First-principles data

| compound | symmetry | case | theory | result |
|---|---|---|---|---|
| Ag$_2$AlIO$_6$ | R3 | - | HSE | theoretical bandgap energy 2.0 eV |
| NbV3Cr4Al4 | P-3m1 | (10-13) surface | GGA-PBEsol | surface energy 2.4 J m-2 |
| FeNi$_3$ | P6$_3$/mmc | - | r²SCAN | shear modulus G 105 GPa; Young's modulus E 270 GPa |
| InTe2 | Cmce | - | r2SCAN+rVV10 | mass density 5.68 g/cm^3; energy above the lowest-energy combination of other phases 26 meV/atom; cohesive energy E$_c$ 2.88 eV/atom |